interstitial C near the interface of SiO2 on 4H-SiC(1-100), 0.1 Å into the amorphous SiO2 from interface 1, bonded to 1 C + 1 O + 1 Si at charge +2, bonded to 1 C + 3 Si at charge -2; r2SCAN (remark: one site in one model; a metastable level in HSE06; the same calculation in HSE06 missed its lab check); defect level (+2/+1) above E_V of 4H-SiC: 0.38 eV